At the r²SCAN level, the (107) surface of Fe4Ni3 (space group I4/mmm) shows a workfunction of 4.9 eV.
According to r2SCAN+U, Li2Mn3Si3O10 (space group C2/c) has a shear modulus of 45 GPa and a Young's modulus of 117 GPa.
According to r²SCAN, Fe8MnTa3 (space group R3m) has a largest atom-resolved magnetic moment of 3.63 Bohr magnetons, a net magnetization of 1.45 T, an absolute DOS spin polarization at EF of 12 % and an energy gain of the FM state over the most stable alternative spin configuration of 32 meV per magnetic atom.
According to r²SCAN, CsHf2(PO4)3 (space group R-3c) has a magnetization M of 0.0 μB per atom.
At the r²SCAN level, the (001) surface of Ti6CN2 (space group C2/m) shows a r2SCAN energy change on adsorption of NH3 without dissociation of -1.18 eV.
According to band alignment (HSE06, as a correction to r2SCAN+rVV10), La2O2Te(103) (space group I4/mmm) has a HSE06 minimum band offset relative to rutile TiO2 of -3.80 eV, a HSE06 hole injection barrier from rutile TiO2 of -3.80 eV and a ΔEc vs rutile TiO2 (HSE06, most stable face) of 3.31 eV.
According to r²SCAN, the neutral Ag vacancy (V(Ag)) in Ag2HgS2Se2Si (space group C2) has a vacancy-induced Δμ_tot of 0.00 Bohr magnetons.
At the HSE level, geikielite (MgO3Ti) (space group R-3) shows a calculated smallest valence-to-conduction band separation at the same k-point of 5.33 eV. In the lab, it shows a band gap of 3.7 eV (geikielite).